First-principles data

Calculations on NbWAl6 in No. 123 with r²SCAN yield a K0 of 147 GPa.
Calculations on LaPt4Zn in No. 65 with r²SCAN yield a K0 of 169 GPa.